{"compound": "Zr₂S₂SeTe", "system": "2D sheet", "method": "r2SCAN", "remark": "doubtful", "electron affinity [eV]": 5.0}
{"compound": "tetragonal Cr₄CsO₈", "space_group": "I4/m", "method": "r2SCAN", "largest spin moment on one atom [μB]": 2.470}
{"compound": "orthorhombic Al₃B₅N₈", "space_group": "Amm2", "system": "under 6 GPa pressure", "method": "r2SCAN+rVV10", "volume [Å³ per atom]": 10}
{"compound": "monoclinic Pd₂PtTiSi₄", "space_group": "Pm", "system": "under uniaxial strain of -2% in the [010] direction", "method": "PET-OMAD-S (machine-learned potential)", "volume [Å³ per atom]": 15}
{"compound": "monoclinic AgV₂F₈", "space_group": "P2₁/c", "method": "PBE+U", "largest spin moment on one atom [μB]": 1.650}
{"compound": "monoclinic Pt₂GeSi", "space_group": "P2₁/m", "system": "+1% isotropic strain within the (001) plane", "method": "PBEsol", "density of states within about 0.2 eV of the Fermi level [states/eV per atom]": 0.250, "energy relative to the unstrained cell [meV/atom]": 2.219, "mean in-plane stress, positive in tension [GPa]": 2.521}
{"compound": "tetragonal AlScN₂", "space_group": "P4/mmm", "method": "HSE03", "computed smallest direct gap [eV]": 1.602}
{"compound": "TaMo3S8", "space_group": "P-6m2", "system": "+4.5% biaxial strain in the (0001) plane, other dimensions held", "method": "LDA", "density of states within about 0.4 eV of the Fermi level [states/eV per atom]": 0.203}
{"compound": "PtSnSe₄", "system": "2D sheet", "method": "revPBE", "ionization energy [eV]": 5.3}
{"compound": "Pb2Sn2Se3S", "space_group": "I4/mmm", "system": "at 1 GPa", "method": "r2SCAN", "change in volume [%]": -1.783}
{"compound": "PbGeSSe", "space_group": "R3m", "method": "PBE", "remark": "doubtful: it includes the strain energy of another functional's geometry", "formation energy [eV per atom]": -0.3}
{"compound": "monoclinic Ge₁₁Si", "space_group": "Cm", "system": "-1% isotropic strain within the (010) plane", "method": "Tersoff (force field)", "energy relative to the unstrained cell [meV/atom]": 2.511, "mean in-plane stress, positive in tension [GPa]": -1.845}